Task: estimate the r2SCAN meta-GGA result for the MAX-phase GaNb2C (10-10) surface (a half-occupied layer of C termination above Nb2Ga).
Answer: azimuthally averaged tensile surface stress 0.6 N/m

Q: What does HSE06 hybrid DFT give for the (C_{Ge} + H_{i}) complex in diamond-cubic Ge (remark: at or just beyond a band edge in HSE06)?
A: The (+1/0) CTL above the VBM is 0.01 eV and the (+1/0) CTL below the CBM is 0.74 eV.